Ga2GeTe4 [I-4m2]
functional: SevenNet-l3i5 (machine-learned potential)
heat of formation: -0.09 eV atom⁻¹

CuPt-ordered GaP0.5As0.5
functional: PBE
heat of formation: -0.37 eV atom⁻¹

ordered Nb0.5Ta0.5Si2 [Amm2]
functional: SevenNet-l3i5 (machine-learned potential)
heat of formation: -0.45 eV atom⁻¹

BaHf2O6Sn [P4/mmm]
functional: r2SCAN
heat of formation: -3.09 eV atom⁻¹

C2SiTa [P3m1], P3m1 ordering, 38% unlike pairs
functional: r2SCAN
remark: doubtful: it includes the strain energy of another functional's geometry
heat of formation: -0.06 eV atom⁻¹

Co2Mo3RuSi3 [P3m1]
functional: PBE
heat of formation: -0.09 eV atom⁻¹

Nb3W [P4/mmm]
functional: PET-OMat-S (machine-learned potential)
heat of formation: 0.00 eV atom⁻¹

O6SnSr2Ti [P4/mmm]
functional: MS2
remark: doubtful: it includes the strain energy of another functional's geometry
heat of formation: -2.89 eV atom⁻¹

MoN2Zr [P-3m1]
functional: WC
remark: doubtful: it includes the strain energy of another functional's geometry
heat of formation: -1.22 eV atom⁻¹

CaHf2O6Sr [Amm2]
functional: revPBE
remark: doubtful: it includes the strain energy of another functional's geometry
heat of formation: -3.11 eV atom⁻¹

C3Hf2Zr [I4/mmm]
functional: r2SCAN
remark: doubtful: it includes the strain energy of another functional's geometry
heat of formation: -1.14 eV atom⁻¹

Ge7Si5 [C2]
functional: optB88-vdW
heat of formation: 0.02 eV atom⁻¹